Compound	Space group	System	Method	Remark	Result
AcI3	P63/m	-	r²SCAN+rVV10	-	formation energy -1.84 eV per atom
R8 Sn	R-3	-	a learned potential, on slabs that it relaxed and DFT didn't	-	mean surface energy γ of the equilibrium morphology (slabs relaxed by ML force field, not by DFT) 0.68 J m-2; fractional contribution of the dominant facet family to the Wulff surface area, using MLFF-relaxed rather than DFT-relaxed slabs 10 %; flatness of the equilibrium crystal shape from slabs relaxed with a machine-learning potential rather than DFT 1.04; elongation of the Wulff construction from slabs optimized with a machine learning interatomic potential but not with DFT 1; sphericity Ψ of the Wulff construction from slabs optimized with a machine-learned interatomic potential and not with DFT 0.98
Bi$_{2}$Sb$_{2}$Te$_{3}$	R$\bar{3}$m	-	r²SCAN+D4	-	V/N 33.9 A^3/atom
Ir2ZnAl2	P-3m1	-	r2SCAN	-	modulus of elasticity in shear 70 GPa; elastic modulus (E) 185 GPa
Cs$_{2}$MgTe$_{2}$	P$\bar{4}$m2	-	HSE06	-	calculated minimum direct band gap 2.07 eV; calculated band gap with SOC 1.77 eV
CoPt$_{2}$Al$_{2}$	I4/mmm	-	PBEsol	-	density ρ 12.68 g cm⁻³; ΔE vs. competing phases 124 meV per atom; DOS at E$_{F}$ 0.36 per eV per atom
Zr3Ir3SiP2	P-62m	-	PBEsol	-	density ρ 11.35 g cm⁻³; DOS at E$_{F}$ 0.80 per eV per atom
YRh$_{2}$In	Fm$\bar{3}$m	-	r2SCAN	-	density ρ 9.47 g cm⁻³; ΔE vs. competing phases -44 meV per atom; cohesive energy 5.16 eV per atom; DOS at E$_{F}$ 0.25 per eV per atom
Cu2HfI6	P-1	-	r²SCAN+rVV10	-	calculated bandgap 1.58 eV
LiMg$_{3}$AlTeSe$_{4}$	R$\bar{3}$m	-	r²SCAN+rVV10	-	density ρ 4.04 g cm⁻³; ΔE vs. competing phases 64 meV per atom; cohesive energy 3.65 eV per atom
anti-Ruddlesden-Popper Sr4Sb2O	I4/mmm	-	HSE06 with spin-orbit coupling	-	E$_{g}$,dir − E$_{g}$ (HSE06+SOC) 0.14 eV; E$_{g}$(HSE06) − E$_{g}$(HSE06+SOC) 0.19 eV
Tl$_{2}$ZnO$_{4}$	Fd$\bar{3}$m	(100) face	r2SCAN	may be polar	γ$_{surf}$ 1.01 J m-2
SrZrSb	I4/mmm	-	r²SCAN+rVV10	-	modulus of elasticity in shear 31 GPa; elastic modulus (E) 77 GPa
CaYSc$_{2}$SiAs	P4/nmm	-	r2SCAN	-	average surface energy γ$_{avg}$ of the Wulff particle 0.85 J m-2; percentage of total facet area from the dominant form in the equilibrium morphology 43 %; Wulff shape flatness 1.79; elongation of the Wulff shape 1; Wulff shape sphericity Ψ 0.86; E$_{f}$ of a 5 nm nanoparticle -0.764 eV per atom
Be2SiCN4	Pc	-	HSE06	-	formation energy -0.81 eV per atom
SnHPO$_{3}$	P$\bar{1}$	-	r²SCAN+rVV10	-	hole self-trapping energy 0.22 eV; self-trapped hole (STH) level above E$_{v}$ 1.05 eV
Ba$_{2}$YAgO$_{3}$Te	P$\bar{4}$2$_{1}$m	-	SCAN	-	formation energy -2.59 eV per atom
Y$_{3}$InSe$_{5}$	P2$_{1}$/m	(001) face	r²SCAN+rVV10	-	valence band maximum below the vacuum level 6.08 eV
Ca$_{7}$SnTe$_{8}$F$_{48}$	R3m	-	r²SCAN0	-	magnetic moment 0.00 Bohr magnetons per atom
alpha-Sr$_{2}$V$_{2}$O$_{7}$	P$\bar{1}$	-	r2SCAN	-	density ρ 4.04 g cm⁻³; ΔE vs. competing phases -33 meV per atom; cohesive energy 6.02 eV per atom
ordered ZnTe$_{0.75}$Se$_{0.25}$	P$\bar{4}$3m	-	r²SCAN+rVV10	-	bulk modulus 55 GPa
Cs$_{2}$K	P4$_{2}$/mnm	-	r2SCAN	-	highest magnetic moment on any atom 0.07 μB; magnetisation μ$_{0M}$ 0.00 T; unsigned degree of spin polarisation at E$_{F}$ 0.00 %
Zn$_{2}$AlVN$_{4}$	Pc	-	HSE06	-	calculated minimum direct band gap 3.62 eV
NaBeAs	P6$_{3}$/mmc	-	HSE06	-	calculated minimum direct band gap 2.25 eV
Na$_{17}$Li$_{3}$H$_{2}$(CH$_{3}$)$_{2}$(CN$_{2}$)$_{8}$	P1	-	r²SCAN+rVV10	-	density ρ 1.99 g cm⁻³; ΔE vs. competing phases 47 meV per atom; cohesive energy 4.14 eV per atom
Cu$_{7}$Zr$_{16}$N$_{16}$Se$_{12}$	Pm	-	r2SCAN	-	bulk modulus 142 GPa
La$_{3}$SbTe$_{3}$	P2$_{1}$3	-	PBEsol	-	magnetic moment 0.00 Bohr magnetons per atom
NiGaSi	R$\bar{3}$m	-	r2SCAN	-	bulk modulus 148 GPa
BaSrAlTaO$_{6}$	F$\bar{4}$3m	-	HSEsol	-	calculated bandgap 5.22 eV
TaW$_{4}$	I4/m	-	PBEsol	-	V/N 16.0 A^3/atom
Li$_{2}$Sc$_{6}$Sb$_{3}$Se$_{6}$	P$\bar{3}$1m	-	PBEsol	-	bulk modulus 47 GPa
HgBeS$_{2}$	I$\bar{4}$2d	-	r²SCAN+rVV10	-	bulk modulus 79 GPa